LDA run on L10-ordered FePt, -0.5% (001) biaxial strain finished: lattice strain Δd/d_0 of the (001) planes = 0.501 %